Calculated properties

r²SCAN run on Ga dangling bond (backed by two As and one O) with added NH2 near the interface of Al2O3 on Ga-terminated GaAs(001), GaAs side, 0.7 Å from interface 1, i.e. the upper (001) face of GaAs with cation termination meeting Al₂O₃ (remark: one site in one model; shallow levels aren't counted; a lower structure may be missing; the passivant also bonds to other atoms) finished: stable charge across the gap of GaAs = 0.00 e